Computed values

Experiment gives CsMnF4 (P4/n) a = 7.944 Å (tetragonal, 298 K, X-ray diffraction). CsMnF4 (space group P4/n) was studied in PBE+U, where its unit-cell parameter a equals 8.113 Å and its unit-cell edge length c equals 6.476 Å.

Within RPBE, ZrVSiGe (space group Pm) is found to have a volume per atom of 17 Å³ per atom.

Pt3Pd5 (space group Cmm2) ((001) in-plane biaxial strain of +1%) was studied in MACE-MPA-0 (machine-learned potential), where its volume per atom equals 16 Å³ per atom.

GeSSe (space group P3m1) (+1% uniaxial strain along [1-100], other dimensions held) was studied in PBE+D3 (remark: without LO-TO splitting), where its highest optical phonon frequency at Γ equals 346 cm^-1.